According to HSE06 ΔSCF on r2SCAN+rVV10 geometries, an I atom (in HHfI2S; bonded to Hf; one of 2 alike) of the adsorbed product of the step O-HfI3* + H2S → O-HfI2(SH)* + HI (earlier: HfI4 binds at O-H and loses I as HI) on α-cristobalite SiO2(101) with 4.9 single silanols per nm² (coverage 0.61 per nm²) (remark: not checked against measurements; the product may have lower forms) has a ΔBE(I 3d5/2) vs. I bonded to Hf in HfI4(g) of -1.11 eV.
At the HSE06 ΔSCF on r2SCAN+rVV10 geometries level, an I atom (in I3Si; bonded to Si; one of 3 alike) of reacted SiI4 (split into I3Si (on O) and I (with no bond to the surface)) on amorphous Al2O3 with 7.2 OH per nm² (coverage 0.90 per nm²) (remark: not checked against measurements; one small patch, and a learned potential made the glass; the surface is metastable, as it has a lower form; other products may be lower) shows a ΔBE(I 3d5/2) vs. I bonded to Si in SiI4(g) of -1.17 eV.
At the HSE06 ΔSCF on r2SCAN+rVV10 geometries level, an I atom (bonded to Si of the surface) of reacted SiH2I2 (split into H2ISi (on Si) and I (on Si)) on clean Si(100)-p(2×2) with buckled dimers (adsorbed at a surface density of 0.85 × 10¹⁴ per cm²) (remark: not checked against measurements; other products may be lower) shows a ΔBE(I 3d5/2) vs. I bonded to Si in SiH2I2(g) of -1.98 eV.
According to PBEsol ΔSCF on r2SCAN+rVV10 geometries, an I atom (in HfI3; bonded to Hf, and to Hf of the surface; one of 2 alike) of reacted HfI4 (split into HfI3 (on Hf and O) and I (on Hf)) on hydroxylated (-111) face of monoclinic-phase HfO2 bearing 2.3 terminal and 2.3 bridging OH groups per square nanometer (adsorbed at a surface density of 0.76 × 10¹⁴ per cm²) (remark: not checked against measurements; other products may be lower) has a ΔBE(I 3d5/2) vs. I bonded to Hf in HfI4(g) of -1.83 eV.
At the PBEsol ΔSCF on r2SCAN+rVV10 geometries level, an I atom (bonded to Hf, and to Mo of the surface) of intact adsorbed HfI4 on Mo(110), with half a layer of O in threefold hollows (2×1) (coverage 0.89 per nm²) (remark: not checked against measurements) shows a ΔBE(I 3d5/2) vs. I bonded to Hf in HfI4(g) (adsorbate-free surface work function Φ added) of -1.45 eV.
At the PBEsol ΔSCF on r2SCAN+rVV10 geometries level, an I atom (bonded to Si, and to 2 Ru and Al of the surface; one of 2 alike) of intact adsorbed SiI4 on bare RuAl (110) substrate (adsorbed at a surface density of 1.00 × 10¹⁴ per cm²) (remark: not checked against measurements; at best metastable, as a reacted form is lower) shows a ΔBE(I 3d5/2) vs. I bonded to Si in SiI4(g) (adsorbate-free surface work function Φ added) of -1.81 eV.